r2SCAN+rVV10 run on CuSn2Sb3 [Cc, No. 9] finished: average Bader charge of Cu = -0.03 e, average Bader charge of Sn = 0.32 e, average Bader charge of Sb = -0.20 e